| crystal | space group | system | method | valence band maximum below the vacuum level [eV] |
|---|---|---|---|---|
| orthorhombic TiSnAg₂S₄(110) | Pmn2₁, orthorhombic | 10.5 Å slab | HISS | 6.3 |
| tetragonal Al₂BaTe₄(100) | P4/nbm, tetragonal | 12.7 Å slab | BEEF-vdW | 5.7 |
| anti-Ruddlesden-Popper Na₄OI₂(100) | - | 6.9 Å slab | r²SCAN+D4 | 4.5 |
| MgZnSi2O6 | C2/c | (110) surface, 12.9 Å film | HSE06 | 8.1 |